DFT results

According to revTPSS, monoclinic Hf2TiN3 in P2/m has a mean density of states in a window of roughly ±0.4 eV centred on EF of 0.359 states/eV per atom.
According to DFT-PBE, tetragonal Hf2Ge in I4/mcm (biaxial ε∥ = -1%, (001) plane) has a mean density of states in a window of roughly ±0.2 eV centred on EF of 0.394 states/eV per atom and an average in-plane stress (tensile positive) of -3.004 GPa.
At the MS2 level, an ultrathin sheet of FeI2 (iron diiodide) shows a calculated Eg of 0.0 eV.
According to DFT-r2SCAN, IrCu2Al6 in P2/m has a volume per atom of 16 A^3/atom.
At the DFT (LDA) level, monoclinic TiTaAl6 in C2/m shows a formation energy of -0.4 eV atom⁻¹.
According to DFT (LDA), Al2TeSe in R3m has a volume per atom of 27 A^3/atom.
At the r²SCAN+rVV10 level, alpha-manganous sulfide in Fm-3m (P = 6 GPa) (remark: not the ground state; doubtful) shows a net magnetization of 2.4 μ_B/atom.
At the LAK level, zinc-blende aluminum monophosphide in F-43m (+3% uniaxial deformation along [001]) shows a calculated Eg of 2.3 eV. In experiments on unstrained AlP (zincblende, F-43m), the band gap is 2.43 eV (300 K, indirect).
According to DFT (LDA), an ultrathin sheet of ordered GeS0.5Se0.5 has a calculated Eg of 1.0 eV.
At the WC level, tetragonal ordered In0.5Al0.5Sb in P-4m2 (P = 8 GPa) shows a volume per atom of 28 A^3/atom.
At the DFT-r2SCAN level, Al3PAsSb in P3m1 (remark: without LO-TO splitting) shows a highest-frequency Γ mode without LO–TO splitting of 432 cm⁻¹.
According to PW91, tetragonal CoAgZn2 in P4/mmm has a ⟨vF⟩ of 4.678 10⁵ m/s.